Computed values

According to HSE, NaPd2GaSe4 (P4/nmm) has a calculated bandgap energy of 1.09 eV.
When GeO2 (P3121) is measured, the band gap is 6.6 eV (hexagonal, quartz type). At the HSE level, alpha-quartz GeO2 (P3121) shows a calculated bandgap energy of 5.47 eV.
At the r2SCAN+rVV10 level, 2H-VSe2 (P63/mmc) shows a calculated bandgap energy of 0.36 eV.
At the r2SCAN+rVV10 level, orthorhombic AgAsSe (Pnma) shows a calculated bandgap energy of 0.00 eV.
According to HSE, Ca3SiO5 (P4/ncc) has a calculated bandgap energy of 5.72 eV.
At the DD-r2SCANH with spin-orbit coupling level, orthorhombic LaO4Ta (Pna21) shows a calculated bandgap energy of 5.60 eV.
According to HSE, rhombohedral IO6Zn3 (R3) has a calculated bandgap energy of 2.62 eV.
Experiment gives Cu2Se4SiZn (wurtz-stannite, Pmn21) a band gap of 2.2 eV (indirect, E parallel to c, extrapolated to 0 K). At the HSE06 with spin-orbit coupling level, kesterite Cu2Se4SiZn shows a calculated bandgap energy of 1.86 eV.